DFT results

[r²SCAN] NbFeGe (Ima2), no spin: cell volume per atom = 14.0 A^3/atom